Calculated properties

BaCaSn intermetallic (Pnma, no. 62); derived from AMSET without the carriers' screening of phonons (r²SCAN's bands fitted to HSE06's, with spin-orbit coupling), and from the phonons' Boltzmann equation (r²SCAN); dimensionless figure of merit at 900 K, optimized over hole concentration, with the phonon thermal conductivity scaled from 300 K 0.77
SiPN3 (P21, no. 4), temperature: 300, mass of: Si, mass: 118.7; Boltzmann equation in the hybrid HSE06, with Si's mass set to 118.7; average κL at 300 K (HSE06 BTE, one element's mass modified) 82.75 W/mK; phonon thermal conductivity κph in the best heat-conducting direction at 300 K from HSE06 Boltzmann transport, with the mass of one atomic species altered 92.55 W/mK; smallest principal value of the HSE06 BTE lattice thermal conductivity tensor at 300 K with the mass of one element artificially altered 74.24 W/mK; phonon thermal conductivity anisotropy (highest/lowest direction) at 300 K from the Boltzmann equation in HSE06, with mass substitution on one element 1.25; HSE06-BTE mean phonon thermal conductivity κph at 300 K with no isotope disorder and the mass of one element substituted 86.35 W/mK; mean frequency-normalised phonon broadening at 300 K from HSE06 Boltzmann transport with one element's atomic mass artificially changed 0.37 %